First-principles data

Pca2₁ HfO2 with 3.12% Si on the cation sites (stress-free, one quasi-random Hf31SiO64 cell, uniform polarization reversal with the polar and spacer layers swapping roles) was studied in DFT (LDA) (remark: not checked against measurements; another path to the same state is lower), where its activation barrier for ferroelectric switching equals 102.5 meV per formula unit. Within DFT-r2SCAN, polar orthorhombic (Pca21) ZrO2 with Sc on 6.25% of the cation sites and compensating vacancies on 1.56% of the O sites ((001) film at -2% biaxial strain, one quasi-random Zr30Sc2O63 cell, uniform polarization reversal with the polar and spacer layers swapping roles) (remark: not checked against measurements) is found to have an activation barrier for ferroelectric switching of 39.0 meV per formula unit, a ΔE between final and initial polarization states, E_final − E_initial, with dopants kept on their original sites of 17.4 meV per formula unit and a ½ΔP on switching, c-axis component of 53.8 μC/cm2. Pca21-phase ZrO2 doped with 3.12% Ga and 3.12% Sc (cation-site basis) and containing 1.56% compensating O vacancies (O-site basis) (stress-free, one quasi-random Zr30GaScO63 cell, uniform polarization reversal with the polar and spacer layers swapping roles) was studied in r2SCAN+rVV10 (remark: not checked against measurements), where its activation barrier for ferroelectric switching equals 36.0 meV per formula unit, its ΔE between final and initial polarization states, E_final − E_initial, with dopants kept on their original sites equals 20.1 meV per formula unit and its ½ΔP on switching, c-axis component equals 47.5 μC/cm2. Within DFT-r2SCAN, HfO2 (polar orthorhombic, No. 29) doped with Sc on 6.25% of cation sites and F on 3.12% of anion sites (stress-free, one quasi-random Hf30Sc2O62F2 cell, uniform polarization reversal through the tetragonal structure) (remark: not checked against measurements) is found to have an activation barrier for ferroelectric switching of 87.3 meV per formula unit, a ΔE between final and initial polarization states, E_final − E_initial, with dopants kept on their original sites of 6.9 meV per formula unit and a ½ΔP on switching, c-axis component of 49.6 μC/cm2. Within HSE06 on r2SCAN+rVV10 geometries, magnesium- and zirconium-codoped wurtzite GaN, with 8.33% and 8.33% of cation sites occupied, respectively (stress-free, one quasi-random Ga40Mg4Zr4N48 cell, lowest unconstrained path found for polarization reversal in 48 formula units) (remark: not checked against measurements) is found to have an activation barrier for ferroelectric switching of 93.4 meV per formula unit. Within DFT-r2SCAN, wz-AlN with a cation-site Er concentration of 50% (stress-free, one quasi-random Al24Er24N48 cell, uniform polarization reversal through the layered hexagonal structure) (remark: not checked against measurements) is found to have an activation barrier for ferroelectric switching of 146.1 meV per formula unit, a ΔE between final and initial polarization states, E_final − E_initial, with dopants kept on their original sites of 11.1 meV per formula unit and a ½ΔP on switching, c-axis component of 88.4 μC/cm2. Within DFT (LDA), wz-Ga0.75Sc0.25N with a cation-site Al concentration of 25% (stress-free, one quasi-random Ga24Sc12Al12N48 cell, lowest unconstrained path found for polarization reversal in 48 formula units) (remark: not checked against measurements) is found to have an activation barrier for ferroelectric switching of 83.7 meV per formula unit. magnesium- and titanium-codoped wurtzite AlN, with 16.7% and 16.7% of cation sites occupied, respectively (stress-free, one quasi-random Al32Mg8Ti8N48 cell, uniform polarization reversal through the layered hexagonal structure) was studied in r2SCAN+rVV10 (remark: not checked against measurements), where its activation barrier for ferroelectric switching equals 91.5 meV per formula unit, its ΔE between final and initial polarization states, E_final − E_initial, with dopants kept on their original sites equals -1.3 meV per formula unit and its ½ΔP on switching, c-axis component equals 124.4 μC/cm2.